ordered Sc0.5Al0.5N (P2/m)
functional: rev-vdW-DF2
calculated widest band gap in the vicinity of the Fermi level: 0.738 eV
calculated E_gap (HOMO-LUMO): 0.738 eV